Calculated properties

At the PET-MAD-S 1.6 (machine-learned potential) level, AlGa2N2Sb (P3m1, #156) shows a lowest optical phonon at the zone centre (negative if imaginary) of 43.54 cm⁻¹. At the MACE-MPA-0 (machine-learned potential) level, O8Pb3Sr2 (C2/m, #12) shows a shear modulus (Hill average) of 31.78 GPa, a Young's modulus (Hill average) of 84.99 GPa, a Poisson's ratio (Hill average) of 0.337, a longitudinal speed of sound in a polycrystal of 4.310 km/s, a transverse speed of sound in a polycrystal of 2.136 km/s and an elastic Debye temperature of 277.8 K. According to SevenNet-l3i5 (machine-learned potential), Ba6GeO2Si (P4/mmm, #123) has a lowest optical phonon at the zone centre (negative if imaginary) of 24.78 cm⁻¹. At the HSEsol+SOC level, BiRuTi6 (Pm-3, #200) (at 6 gigapascals) shows a volume of 15.8 Å³/atom. According to DFT-r2SCAN, V11Ir (Immm) has a calculated band gap of 0.00 eV. According to HSE06+D3, PtS3Se3Sn2 (P3m1, #156) (at 3 gigapascals) has a change in volume of -8.865 %. According to PET-OMat-S (machine-learned potential), NbCo3 (I4/mmm) has a shear modulus (Hill average) of 96.93 GPa, a Young's modulus (Hill average) of 249.2 GPa, an elastic constant C11 of 283.3 GPa, an elastic constant C12 of 157.2 GPa, an elastic constant C13 of 149.1 GPa and an elastic constant C33 of 265.6 GPa. According to DFT-PBEsol, S2SeZn3 (R3m, #160) has a formation energy of -0.76 eV/atom. At the SOGGA level, Sn2C11Si (R3m) (remark: doubtful: it includes the strain energy of another functional's geometry) shows a formation energy of 0.54 eV/atom. According to DFT-r2SCAN, C3IrNP2Sr3 (Pm, #6) has a volume of 21.7 Å³/atom. According to MS0, Al2Ba2InS8V (P-42m, #111) (in the unit cell of Sr2VInAl2S8) has a magnetic moment of 0.14 μB/atom. At the DFT-HSE06 level, Al3As7B2In2 (R3m, #160) (-3% (0001) biaxial strain, out-of-plane dimension fixed) shows a calculated band gap of 0.22 eV. According to r²SCAN+D3(BJ), C12H4Br4O2 (P21/c) (at 4 GPa) has a lattice constant a of 4.434 Å, a lattice constant b of 10.33 Å, a lattice constant c of 12.16 Å, a density of 3.081 g/cm³, a mean distance to the nearest neighbour of 1.327 Å and a shortest distance from C to its first shell of neighbours of 1.077 Å. According to DFT-r2SCAN, HfO2TiZr2 (Pm, #6) (Pm chemical order, 46% hetero-pairs) has a volume of 14.9 Å³/atom. According to LAK, IrRu2Sc (P4/mmm, #123) has a volume of 15.6 Å³/atom. According to DFT-PBEsol, CaSe4Sr (P4/mmm, #123) has a density of states within about 0.4 eV of the Fermi level of 0.362 states/eV per atom and an energy relative to the C2/m order of 7.006 meV/atom. According to PBEsol+DMFT, Co3Fe3MnPt (P4mm, #99) (remark: not the ground state) has a largest lasting moment of a d shell in the paramagnet of 3.240 μB and a largest instantaneous moment of a d shell of 3.484 μB. According to HSE12, VSnPtSe6 (Cm) (spins alternating (010) planes) has a magnetic moment of 0.00 μB/atom. At the RPA@PBEsol level, Co2MoNi (P4/mmm, #123) (remark: doubtful: it includes the strain energy of another functional's geometry) shows a formation energy of 0.11 eV/atom. At the DFT-r2SCAN level, TlPbI3 (Cmcm) (+2.4% biaxial strain in the (001) plane) shows a longest distance from Pb to its first shell of neighbours of 3.281 Å and a strain normal to the (001) plane of -1.777 %. According to DFT-PBEsol, PtSrZn4 (P-6m2, #187) has a density of 8.400 g/cm³, a mean distance to the nearest neighbour of 2.709 Å, a lattice constant a of 5.428 Å, a lattice constant c of 4.217 Å and a mean distance from the Zn site to its first shell of neighbours of 2.663 Å. At the DFT-HSE06 level, PbBiPO6 (P312) shows a volume of 13.6 Å³/atom. According to DFT-PBEsol, PdS5 (C2/m, #12) has a lowest optical phonon at the zone centre (negative if imaginary) of -226.8 cm⁻¹. According to MACE-MPA-0 (machine-learned potential), ThSi2-type barium digermanide has a formation energy of -0.51 eV/atom.